Task: estimate the PBE result for a two-dimensional structure of NiPSe3 (remark: not the ground state).
Answer: N(E) within ~0.4 eV of E_F 0.412 states/eV per atom, spin polarisation near the Fermi level 0.94 % and max. atomic spin moment m_s 1.080 Bohr magnetons

Task: estimate the PBEsol result for Au3Zn in Cmce.
Answer: N(E) within ~0.4 eV of E_F 0.229 states/eV per atom

Q: What does LDA give for substitutional Mg on the Si site (site 1 of 8) in Ge2Si4C in Cm, no. 8 (1 in 16)?
A: The N(E) within ~0.4 eV of E_F is 0.130 states/eV per atom.

Q: What does PBE give for CoCu2 in Fm-3m?
A: The N(E) within ~0.4 eV of E_F is 1.275 states/eV per atom, the spin polarisation near the Fermi level is -69.79 % and the max. atomic spin moment m_s is 1.591 Bohr magnetons.